Within optPBE-vdW, Al4 Pt2 Rh1 (#166) is found to have a V/N of 16 Å³ per atom. Ge3 Hf1 Mg2 O10 (#8) was studied in MACE-MPA-0 (machine-learned potential), where its V/N equals 12 Å³ per atom.